formula & functional & remark & result \\
\hline
one rhodium atom on an unsupported 1H-WS$_2$ monolayer with two neighbouring columns of sulfur removed & r²SCAN+rVV10 & not checked against measurements & cross-layer diffusion barrier starting at the landing site 2.06 eV \\
Zr/h-BN (one Zr atom, pristine unsupported monolayer) & RPBE on r²SCAN+rVV10 geometries & not checked against measurements; assumes that the spin changes freely & cross-layer diffusion barrier starting at the landing site 4.70 eV \\
single Na atom on Se-deficient freestanding monolayer 1H-WSe$_2$, one Se atom removed from the top surface & rev-vdW-DF2 on r²SCAN+rVV10 geometries & not checked against measurements & out-of-plane diffusion barrier across the sheet from the top side, from the landing site 6.15 eV; through-layer migration barrier for an atom landing on the lower face, relative to its landing site 5.57 eV \\
one Rh atom on a suspended 1H-MoS$_2$ monolayer having a single upper-face S vacancy, with 4% biaxial tensile strain & r²SCAN+rVV10 & not checked against measurements & out-of-plane diffusion barrier across the sheet from the top side, from the landing site 2.59 eV; through-layer migration barrier for an atom landing on the lower face, relative to its landing site 1.01 eV \\
one W atom on an ideal, vacancy-free InSe ML membrane (freestanding) & rev-vdW-DF2 on r²SCAN+rVV10 geometries & not checked against measurements; a trap on the path costs more to leave & cross-layer diffusion barrier starting at the landing site 0.15 eV \\
one Na atom on free-standing monolayer 1H-TaS2 with one Ta vacancy & rev-vdW-DF2 & not checked against measurements & cross-layer diffusion barrier starting at the landing site 0.78 eV \\
one Zn atom on free-standing monolayer 1T-ZrS2 with two S vacancies, one in each face and as close as they can be & HSE06+rVV10 on r²SCAN+rVV10 geometries & not checked against measurements; the empty opening is metastable & cross-layer diffusion barrier starting at the landing site 0.86 eV \\
one Ga atom on free-standing graphene with a Stone-Wales defect & rev-vdW-DF2 on r²SCAN+rVV10 geometries & not checked against measurements & cross-layer diffusion barrier starting at the landing site 5.19 eV \\
one Na atom on a free-standing pristine ZrS$_2$ monolayer with the octahedral 1T structure & HSE06+rVV10 on r²SCAN+rVV10 geometries & not checked against measurements; may not be converged & cross-layer diffusion barrier starting at the landing site 4.84 eV \\
single Fe atom on S-deficient freestanding monolayer 1H-MoS$_2$, one S atom removed from the top surface & rev-vdW-DF2 on r²SCAN+rVV10 geometries & not checked against measurements; assumes that the spin changes freely & out-of-plane diffusion barrier across the sheet from the top side, from the landing site 2.94 eV; through-layer migration barrier for an atom landing on the lower face, relative to its landing site 1.51 eV \\
one Mg atom on free-standing pristine monolayer 1T-TiS2 & rev-vdW-DF2 on r²SCAN+rVV10 geometries & not checked against measurements & cross-layer diffusion barrier starting at the landing site 2.85 eV \\
one Sc atom on free-standing monolayer h-BN with a six-atom hole (one ring) & r²SCAN+rVV10 & not checked against measurements; the atom falls into the opening, which then holds it; leaving the opening costs more & cross-layer diffusion barrier starting at the landing site 0.00 eV \\
one Na atom on free-standing graphene with a single C vacancy under 2% biaxial tensile strain & HSE06+rVV10 on r²SCAN+rVV10 geometries & not checked against measurements; the saddle is unconfirmed; assumes that the spin changes freely & cross-layer diffusion barrier starting at the landing site 5.07 eV \\
one Fe atom on a free-standing trigonal-prismatic (1H) MoSe$_2$ monolayer lacking one Se atom in the upper face and the Se atom directly beneath it & rev-vdW-DF2 on r²SCAN+rVV10 geometries & not checked against measurements; assumes that the spin changes freely; leaving the opening costs more & cross-layer diffusion barrier starting at the landing site 1.27 eV \\
single Cd atom on freestanding single-vacancy (SV) graphene, one C atom removed & rev-vdW-DF2 on r²SCAN+rVV10 geometries & not checked against measurements & cross-layer diffusion barrier starting at the landing site 4.26 eV \\
single W atom on freestanding 1H-WSe$_2$ monolayer with two adjacent Se vacancies in the top Se layer & RPBE on r²SCAN+rVV10 geometries & not checked against measurements; from below, a trap on the path costs more to leave; leaving the opening costs more & out-of-plane diffusion barrier across the sheet from the top side, from the landing site 1.90 eV; through-layer migration barrier for an atom landing on the lower face, relative to its landing site 0.35 eV \\